DFT results

At the MACE-MPA-0 (machine-learned potential) level, ZnCuAl4O8 [F-43m] shows an incompressibility of 183 GPa.
At the DFT (LDA) level, a (110) slab of body-centered tetragonal Ga (thickness t = 6.0 Å) (remark: doubtful: it includes the strain energy of another functional's geometry) shows an E_surf of 0.8 J m-2. In the lab, Ga (Cmce) shows a mean surface energy of 0.77 J/m² (293 K).
According to DFT (r2SCAN), In₂LuNi [#63] has a density of 9.693 g/cm^3, an average nearest-neighbor distance ⟨d_NN⟩ of 2.696 angstrom, a unit-cell edge length a of 4.237 angstrom, a length of lattice vector b of 10.24 angstrom, a lattice parameter c of 7.317 angstrom and a mean Lu–neighbor distance (13 nearest neighbors) of 3.206 angstrom.
At the hybrid DFT (HSE06) level, a (001) slab of B₃TaTi [#63] (thickness t = 6.1 Å) shows a theoretical band gap E_g of 0.0 eV.
According to DFT-PBEsol, a (110) slab of Ni₂ScTi [#123] (thickness t = 8.5 Å) has an E_surf of 1.6 J m-2.
According to v2-sregTM, GaMnSn [#139] has a magnetic moment of 0.7 μB/atom.
According to DFT (r2SCAN), a (110) slab of GeIn₂S [#122] (thickness t = 6.3 Å) has a CBM depth below vacuum of 4.2 eV.
At the DFT (r2SCAN) level, an Al-on-Sn substitution (AlSn) (5-fold site) in Rh₄Sn₃Sr₂Zn [#115] (with 16.7% aluminum) shows a density of states within about 0.4 eV of the Fermi energy of 0.428 states/eV per atom.